Simulation summary

gas-phase dissociative ionization e⁻ + YCp2 → YCp⁺ + Cp + 2 e⁻ by ωB97M-V//ωB97X-D3(BJ) (remark: not checked against measurements) -> thermodynamic energy threshold E$_{thr}$ at 0 K 9.65 eV
gas-phase negative ion formation via e⁻ + GaI$_{2}$ → GaI⁻ + I by CCSD(T)//ωB97X-D3(BJ) (remark: not checked against measurements) -> thermodynamic energy threshold E$_{thr}$ at 0 K 0.46 eV
gas-phase dissociative ionization e⁻ + SiMe3(OMe) → SiMe2(OMe) + CH3⁺ + 2 e⁻ by ωB97M-V//ωB97X-D3(BJ) (remark: not checked against measurements) -> thermodynamic energy threshold E$_{thr}$ at 0 K 13.80 eV
dissociative electron capture by gaseous WF$_{5}$(SH) to form the WF$_{5}$⁻ anion and neutral SH by r2SCAN-D4//ωB97X-D3(BJ) (remark: not checked against measurements) -> thermodynamic energy threshold E$_{thr}$ at 0 K 0.54 eV
gas-phase negative ion formation via e⁻ + P(O)H → PH⁻ + O by r2SCAN-D4//ωB97X-D3(BJ) (remark: not checked against measurements) -> thermodynamic energy threshold E$_{thr}$ at 0 K 4.69 eV
the gas-phase dissociative electron attachment e⁻ + GaMe2(NMe2) → GaMe(NMe2)⁻ + CH3 by CCSD(T)//ωB97X-D3(BJ) (remark: not checked against measurements) -> thermodynamic energy threshold E$_{thr}$ at 0 K 2.02 eV
the gas-phase dissociative ionization e⁻ + PH2I → PH2⁺ + I + 2 e⁻ by B2GP-PLYP-D3(BJ)//ωB97X-D3(BJ) (remark: not checked against measurements) -> thermodynamic energy threshold E$_{thr}$ at 0 K 11.87 eV
the gas-phase dissociative electron attachment e⁻ + SeH(NH2) → SeH⁻ + NH2 by CCSD(T)//ωB97X-D3(BJ) (remark: not checked against measurements) -> thermodynamic energy threshold E$_{thr}$ at 0 K 0.20 eV